* PtS₂SeSnTe (#12), uniaxial strain ε = +1.2% along [010]: r²SCAN+D3(BJ)-ATM+SOC calculated direct band gap 0.807 eV
* ordered Mg₀.₂₅Cd₀.₇₅Se₀.₂₅Te₀.₇₅ (#6), with the lattice vectors of MgCd₃STe₃: HSEsol calculated direct band gap 1.446 eV